{"compound": "Ru (31-40) grain boundary", "method": "LDA (SIESTA, on a learned potential's structure, single-ζ)", "RA product [fΩ m²]": 0.6703}
{"compound": "Ru (10-13) GB structure 2 with S_i at site 1 and S_Ru at the loose site", "method": "r2SCAN (our DFT code, on a learned potential's structure)", "RA product [fΩ m²]": 0.7797}
{"compound": "Σ17(410) copper grain boundary with sulfur replacing the host atom at the compact site", "method": "LDA (SIESTA, on a learned potential's structure, single-ζ)", "RA product [fΩ m²]": 0.637}
{"compound": "Cu Σ5(310) STGB", "method": "LDA (SIESTA, on a learned potential's structure, single-ζ)", "RA product [fΩ m²]": 0.1442}
{"compound": "a Σ5(310) grain boundary in Mo with S in hole 1 and S in hole 2", "method": "LDA (SIESTA, on a learned potential's structure, single-ζ)", "RA product [fΩ m²]": 1.726}
{"compound": "model 2 of the Σ5(210) boundary in copper doped with carbon at interstitial position 1", "method": "LDA (CP2K, unrelaxed, minimal basis)", "RA product [fΩ m²]": 0.4853}